Simulation summary

At the LDA level, ordered In0.5Ga0.25Al0.25N in P1 (P1 ordering, 67% unlike pairs) (remark: doubtful: it includes the strain energy of another functional's geometry) shows an energy relative to the Cm order of 0.107 meV/atom.

According to PBEsol, Mo2CoPdSi2 in R-3m (fixed Mo2CoNiSi2 cell) has a density of states within about 0.2 eV of the Fermi level of 0.714 states/eV per atom.

At the PBEsol level, ZrSnSi2O8 in Immm ((001) plane strained biaxially by -3%) shows an electron effective mass of 0.45 electron masses.

At the MACE-MPA-0 (machine-learned potential) level, Ga4Al2PAs5 in P3m1 shows an elastic constant C44 of 29.47 GPa, a Poisson's ratio (Hill average) of 0.299, a Vickers hardness (empirical estimate) of 5.350 GPa, a longitudinal speed of sound in a polycrystal of 5.295 km/s, a transverse speed of sound in a polycrystal of 2.834 km/s and an elastic Debye temperature of 330.6 K.